Calculated properties

| compound | space group | theory | result |
|---|---|---|---|
| Zr4Co3Rh | R-3m | r2SCAN | distance between the nearest zirconium and cobalt atoms 2.75 Å; distance between the nearest zirconium and rhodium atoms 2.81 Å |
| FeSO4·2H2O | Pccn | r2SCAN+U | distance between the nearest hydrogen and oxygen atoms 0.96 Å; distance between the nearest sulfur and oxygen atoms 1.47 Å; distance between the nearest iron and oxygen atoms 2.06 Å |
| β-KSiH3 | - | r2SCAN | distance between the nearest silicon and hydrogen atoms 1.53 Å; distance between the nearest potassium and hydrogen atoms 2.76 Å |
| SrHfTe3 | C2/m | r2SCAN+rVV10 | distance between the nearest hafnium and tellurium atoms 2.91 Å; distance between the nearest strontium and tellurium atoms 3.23 Å |
| C15H10BrFO2S | P-1 | r2SCAN+rVV10 | distance between the nearest carbon and hydrogen atoms 1.08 Å; distance between the nearest carbon and fluorine atoms 1.35 Å; distance between the nearest carbon and oxygen atoms 1.36 Å; shortest C–C distance 1.37 Å; distance between the nearest oxygen and sulfur atoms 1.50 Å; distance between the nearest carbon and bromine atoms 1.90 Å |
| BaNiPaS3 | Cmcm | r2SCAN | distance between the nearest nickel and sulfur atoms 2.28 Å; distance between the nearest protactinium and sulfur atoms 2.69 Å; distance between the nearest barium and sulfur atoms 3.15 Å |
| ScCrMn | I212121 | r2SCAN | distance between the nearest chromium and manganese atoms 2.54 Å; distance between the nearest scandium and chromium atoms 2.97 Å |
| InNb4O5F | P4/mmm | r2SCAN | distance between the nearest niobium and oxygen atoms 2.08 Å; distance between the nearest niobium and fluorine atoms 2.24 Å; distance between the nearest indium and fluorine atoms 2.95 Å |